{"compound": "m-ZrO2", "system": "pair made of scandium replacing zirconium and chlorine replacing oxygen, charge -1, spin 1/2, on the O site with 3 Zr at a mean 2.09 Å, about C1 symmetry, nucleus: Zr with 7 O at 2.07 to 2.28 Å, 3.14 Å from the atom with the most spin", "method": "r2SCAN on HSE06 geometries", "remark": "hardly checked against measurements for such a metal; the orbital term is left out, and may be large; the isotropic part lacks core polarization; in a test radical the isotropic part was over 25% off the all-electron value", "anisotropic component (A∥ − A_iso)/2 of the ⁹¹Zr hyperfine tensor [MHz]": -6.42}
{"compound": "ordered Hf0.5Zr0.5O2", "space_group": "Pc, #7", "system": "pair made of nitrogen replacing oxygen and magnesium replacing hafnium, polar orthorhombic phase, Hf and Zr in alternate (001) planes, charge +2, spin 1/2, on the O site with 2 Hf and 1 Zr at a mean 2.11 Å, about C1 symmetry, nucleus: Zr with 7 O at 2.09 to 2.29 Å, 3.02 Å from the atom with the most spin", "method": "PBEsol on HSE06 geometries", "remark": "the isotropic part lacks core polarization", "anisotropic component (A∥ − A_iso)/2 of the ⁹¹Zr hyperfine tensor [MHz]": -3.99}